Calculated properties

According to r2SCAN, the (11-20) surface of Cu2SnP2 (P-3m1) (3.8 Å film) has a theoretical bandgap of 0.00 eV.

At the HSE06 level, Ga2Rh2Sr (I4/mmm) shows a theoretical bandgap of 0.00 eV.

According to HSE06, the Cr2W3 (001) surface (P4/mmm) (7.6 Å film) has a theoretical bandgap of 0.00 eV.

According to HSE06+D3, ScBiTe3 (R3m) has a theoretical bandgap of 0.74 eV.